According to r²SCAN, Zr6CuP2 [P-62m] has a ρph(300 K) in the ab plane of 112.7 uOhm cm, a c-axis ρe-ph at 300 K of 44.63 uOhm cm, an electron-phonon coupling strength λ of 0.639 and an electronic MFP λe (T = 300 K) of 2.411 nm. According to r²SCAN, Cu3Mg2Sc2Zn [#115] (same cell size and shape as Mg2Sc2Au3Zn) has a ρph(300 K) in the ab plane of 24.44 uOhm cm, a c-axis ρe-ph at 300 K of 24.66 uOhm cm, an electron-phonon coupling strength λ of 0.516 and an electronic MFP λe (T = 300 K) of 4.829 nm.